Simulation summary

When the (10-10) surface plane of 2H-gallium antimonide (film thickness 3.8 Å) is calculated with GGA-PBE, the EA is 3.80 eV. When GaSb (zinc blende, F-43m) is measured, the electron affinity is 4.06 eV.
We ran PW91 on a (110)-cut slab of cadmium selenide (≈9 Å thick, Se → Te substitution at the outermost Se sites) and found that its EA is 3.82 eV.
When the neutral Zr vacancy (VZr) (next to 2 S and 4 Se) in a sheet of ZrSSe (supercell of 36 atoms) is calculated with GGA-PBEsol, the EA is 5.28 eV.
We ran vdW-DF-cx on a freestanding sheet of lead bromide and found that its EA is 3.91 eV.
We ran PBE+D3(BJ) on the (11-20) surface plane of Mg$_2$CdZnO$_4$ (#166) (film thickness 7.7 Å) and found that its EA is 4.17 eV.
We ran r²SCAN on the (010) surface plane of HfSnO$_4$ (#14) (film thickness 4.8 Å) and found that its EA is 5.15 eV.
When the (110) surface plane of silver indium telluride chalcopyrite (film thickness 9.0 Å) is calculated with AM05, the EA is 3.88 eV.
We ran GGA-PBEsol on the (100) surface plane of zirconia (#137) (film thickness 7.2 Å) and found that its EA is 2.47 eV. In the lab, ZrO2 (phase not stated) shows an electron affinity of 2.5 eV.
When the (110) surface plane of zincblende magnesium selenide (#216) (film thickness 8.4 Å) is calculated with GGA-PBE, the EA is 3.49 eV.
When a freestanding sheet of Sn$_2$GeSe$_6$ (#162) (1L) is calculated with PBEsol+D3(BJ), the EA is 5.33 eV.
We ran HSE06@PBE on a sheet of BiSbSeTe2 (C2/m) (2 layers) and found that its EA is 4.31 eV.
When the (11-20) surface plane of CuPt-type InGaP$_2$ (film thickness 8.0 Å) is calculated with HSE06@PBE, the EA is 3.74 eV.
We ran WC on a (110)-cut slab of gallium nitride (≈8-Å-thick layer) and found that its EA is 3.95 eV.
When the (010) surface plane of SnGeO$_4$ (#65) (film thickness 10.0 Å) is calculated with PBE+D3, the EA is 6.51 eV.
We ran GGA-PBE on the (010) surface plane of Sc$_3$InN$_4$ (#12) (film thickness 6.5 Å) and found that its EA is 3.21 eV.
We ran r²SCAN on a (110)-cut slab of sodium selenide (≈10 Å thick, Na → Ag substitution at the outermost Na sites) and found that its EA is 4.83 eV.
When the (11-20) surface plane of TlYS$_2$ (#166) (film thickness 7.9 Å) is calculated with vdW-DF-C09, the EA is 2.78 eV.
We ran LDA on the (11-20) surface plane of PbCdSSe (#160) (film thickness 8.1 Å) and found that its EA is 3.67 eV.
We ran GGA-PBE on Ge substituting for B in a sheet of BSb (1 in 16) and found that its EA is 4.58 eV.
When the (11-20) surface plane of GeSi$_2$C$_2$Sn (#156) (film thickness 5.2 Å) is calculated with LDA, the EA is 4.68 eV.
We ran GGA-PBEsol on a (110)-cut slab of indium arsenide (≈9 Å thick, As → Sb substitution at the outermost As sites) and found that its EA is 3.85 eV.
We ran PBE+D3(BJ) on a sheet of HfSSe (P3m1) (4 layers) and found that its EA is 5.09 eV.
We ran LDA on the (11-20) surface of CuPt-ordered InGaSb2 (R3m) (8.9 Å film) and found that its EA is 4.17 eV.
We ran rev-vdW-DF2 on a freestanding sheet of SnHfO$_3$ (#148) (1L) and found that its EA is 2.13 eV.